Calculated properties

[rev-vdW-DF2] SiH(CH₃)₃* on CH₃-precovered Mo(110), 7.1 CH₃ nm⁻², 1.12 nm² of surface per periodic cell: C–Si bond distance in the adsorbate = 1.88 angstrom, Si–H bond distance in the adsorbate = 1.50 angstrom